formula & case & method & remark & result \\
\hline
MoOCl4(ads) → MoCl4(ads) + O(ads) on the Mo(110) surface & - & harmonic transition-state theory on RPBE//rev-vdW-DF2 & the saddle has no imaginary mode on a rigid slab; it probably has a faster way to split; further bonds break past the saddle & log₁₀ of the forward rate constant kf (s⁻¹) at 200 °C 11.1; log₁₀ of the forward rate constant kf (s⁻¹) at 300 °C 11.3; log₁₀ of the forward rate constant kf (s⁻¹) at 400 °C 11.5; base-10 logarithm of the per-site reverse rate constant in s⁻¹ at 300 °C and unit coverages 1.7; common logarithm of the reaction probability per molecule striking the surface from the gas at 300 °C 0.0 \\
initially bare Ru(10-10), after adsorbing 17.4 O per nm² & 0.92 nm² cell & rev-vdW-DF2//r2SCAN+rVV10 & a rebuilt layer, which a real surface needn't reach; r2SCAN+rVV10 missed its lab check on level shifts; r2SCAN+rVV10's magnetism here may be an artefact & vacuum level relative to the Fermi level 6.14 eV; work-function difference, modified minus unmodified surface 1.12 eV \\